DFT results

TaAuCu in No. 129 was studied in r²SCAN, where its N(E) within ~0.2 eV of E<sub>F</sub> equals 0.356 states/eV per atom.